DFT results

Crystal	Symmetry	Case	Theory	Remark	Result	observed
Cr3Al4	I4/mmm	(100) surface, 6.0 Å film	PBEsol+DMFT	-	largest lasting moment of a d shell in the paramagnet 4.226 μB; largest instantaneous moment of a d shell 4.328 μB	-
CrRu2Zn	P4/mmm	-	PBEsol+DMFT	-	largest lasting moment of a d shell in the paramagnet 0.537 μB; largest instantaneous moment of a d shell 2.031 μB	-
Pd<sub>7</sub>GaAs<sub>2</sub>	I4/mmm	-	TM	-	density of states within about 0.2 eV of the Fermi level 0.361 states/eV per atom	-
Ca<sub>3</sub>SnSe<sub>4</sub>	P4/mmm	(110) slab, 14.7 Å slab	DFT (PBEsol)	-	ionization potential 3.81 eV	-
CuAgZnBr<sub>4</sub>	P222	-	BLYP	-	volume 30.0 Å³ per atom	-
Ga<sub>3</sub>AlNAs<sub>3</sub>	Pmm2	neutral oxygen interstitial defect, 32-atom supercell, referenced to the pure elements	r²SCAN+D3(BJ)	-	defect formation energy -2.22 eV	-
Sc<sub>2</sub>S<sub>2</sub>BrI	Pmm2	substitutional selenium on the bromine site, substitution level 1/4	HSE06+D3(BJ)	-	calculated widest gap near the Fermi level 1.319 eV; calculated gap between filled and empty levels 1.075 eV; net spin moment of the cell 1 μB; largest spin moment on one atom 0.510 μB	-
BiInF<sub>6</sub>	R-3	-	DFT (PBEsol)	-	volume 18.4 Å³ per atom	-
Rb<sub>2</sub>TiBrCl<sub>5</sub>	I4mm	-	hybrid DFT (HSE06)	-	calculated band gap 3.18 eV	-
NaTl2AlF6	Fm-3m	(110) surface, 5.9 Å film	DFT (PBEsol)	-	electron affinity 2.72 eV	-
KLiS	-	film, in (100) orientation,, roughly 13 Å in thickness, outermost K sites occupied by Rb	DFT (PBEsol)	-	electron affinity 1.41 eV	-
Cd<sub>5</sub>HgS<sub>4</sub>Te<sub>2</sub>	P1	neutral tellurium vacancy (next to 3 Cd and 1 Hg), 24-atom host supercell	r²SCAN50	-	calculated widest gap near the Fermi level 3.822 eV; calculated gap between filled and empty levels 3.822 eV	-
Cu<sub>4</sub>Zn<sub>2</sub>Ge<sub>2</sub>S<sub>4</sub>TeSe<sub>3</sub>	P1	-	DFT (r2SCAN)	-	energy of mixing from Cu2ZnGeS2Te2 and Cu2ZnGeS2Se2 in the C2 structure 6.985 meV/atom	-
Fr<sub>2</sub>RbNbTe<sub>4</sub>	I-42m	-	hybrid DFT (HSE06)	-	calculated band gap 1.93 eV	-
Pd4AgHg2	Immm	-	DFT (PBEsol)	-	volume 16.2 Å³ per atom	-
orthorhombic perovskite LaGaO<sub>3</sub>	-	substitutional yttrium on the lanthanum site, 12.5% Y doping	r²SCAN+D3(BJ)+SOC	-	calculated widest gap near the Fermi level 4.524 eV; calculated gap between filled and empty levels 4.524 eV	undoped LaGaO3 (orthorhombic perovskite, Pnma): band gap 4.4 eV
La<sub>2</sub>Rh<sub>3</sub>ZnP<sub>4</sub>	P-4m2	substitutional indium on the zinc site, substitution level 1/4	vdW-DF-cx	-	density of states within about 0.4 eV of the Fermi level 0.373 states/eV per atom	-
HfCo<sub>4</sub>Ge<sub>6</sub>	I-42m	substitutional antimony on the germanium site (site 1 of 2), substitution level 1/18	vdW-DF-cx	-	density of states within about 0.4 eV of the Fermi level 0.545 states/eV per atom	-
LaHBr<sub>2</sub>	P6<sub>3</sub>/mmc	-	HSE06+D3	-	lattice constant a 4.095 Å; lattice constant c 14.31 Å; density 4.790 g/cm³; mean distance to the nearest neighbour 2.710 Å; mean spacing of the layers 7.153 Å	-
Ag<sub>3</sub>CuIn	Pnma	(100) slab, 13.9 Å slab	hybrid DFT (HSE06)	doubtful	density of states within about 0.2 eV of the Fermi level 0.283 states/eV per atom	-
VSe<sub>5</sub>	-	substitutional titanium on the vanadium site in a sheet, substitution level 1/6	DFT (r2SCAN)	doubtful	density of states within about 0.4 eV of the Fermi level 0.200 states/eV per atom	-
Cu4As	I4/m	(110) surface, 4.1 Å film	hybrid DFT (HSE06)	-	density of states within about 0.2 eV of the Fermi level 0.358 states/eV per atom	-
La<sub>5</sub>Ga<sub>2</sub>	Ibam	-	DFT (r2SCAN)	-	density of states within about 0.4 eV of the Fermi level 1.079 states/eV per atom	-
TaSe4	P4/mcc	(110) surface, 16.7 Å film	DFT (r2SCAN)	-	density of states within about 0.2 eV of the Fermi level 0.260 states/eV per atom	-